PtSeTe (P3m1)
functional: PBEsol
DOS within ~0.2 eV of EF: 0.346 states/eV per atom
mean magnitude of the group velocity on the Fermi surface: 5.124 10⁵ m/s